Al5BN6 in P3m1, at 10 GPa / MACE-MPA-0 (machine-learned potential) / volume: 9.5 Å³/atom
rhombohedral LaYAl2O6 in R32, -2.4% biaxial strain in the (0001) plane / DFT-PBEsol (remark: doubtful) / hole mass (harmonic mean over directions): 1.596 m_e
rhombohedral TiTa3NbC5 in R3m, -3% uniaxial strain along [0001], other dimensions held / PET-OMat-S (machine-learned potential) / energy relative to the unstrained cell: 15.66 meV/atom / uniaxial stress, positive in tension: -15.43 GPa
tetragonal SrSnO3 in P4/mbm, -2.25% biaxial strain in the (001) plane / DFT-PBE / mean electron mass: 0.28 m_e
tetragonal Mn6RuPdN2 in P4/mmm, +1.5% biaxial strain in the (001) plane / DFT-r2SCAN / density of states within about 0.2 eV of the Fermi level: 0.854 states/eV per atom / spin polarisation near the Fermi level: 13.00 % / largest spin moment on one atom: 3.602 μB
rhombohedral In2GaAl2As5 in R3m / DFT-PBEsol / calculated smallest direct gap: 0.204 eV
tetragonal In2AlSbAs2 in I-4m2, -3% biaxial strain in the (001) plane / DFT-PBE / strain normal to the (001) plane: 3.108 %
rhombohedral Ti6VC2N5 in R3m / PET-OMat-S (machine-learned potential) / energy of formation: -1.42 eV/atom
rhombohedral Mo2RhNiAl4 in R-3m / DFT-PBE / volume: 14.1 Å³/atom
trigonal BeZnO2 in P3m1 / DFT-PBE / lowest optical phonon at the zone centre (negative if imaginary): 178.9 cm⁻¹ / mean electronic relative permittivity: 3.849 / long-wavelength refractive index (mean over directions): 1.962 / birefringence (extraordinary less ordinary index): 0.053
tetragonal CaPbSn2O6 in P4/mmm / DFT-r2SCAN / energy of formation: -1.97 eV/atom
double perovskite ScBa2TaO6 in Fm-3m, P4/mmm order with 100% unlike pairs / PW91 / energy of formation: -3.47 eV/atom
monoclinic MnMoAs2Cl2 in Cm, +1.6% biaxial strain in the (001) plane / rev-vdW-DF2 / net moment: 0.36 μB/atom
trigonal In4Al2PSb5 in P3m1 / DFT-r2SCAN / volume: 31.6 Å³/atom
K2NiF4-type Sr2RuO4 / DFT-PBEsol / energy of formation: -2.22 eV/atom
Ga2AlP3 in I-4m2, on the lattice of Ga2AlAs3 / HSE06@PBE / calculated band gap: 2.00 eV